Simulation summary

## Ta2V3Nb (R-3m)
r2SCAN results
resistivity times mean free path, ρλ (along c): 10.22 10⁻¹⁶ Ω m²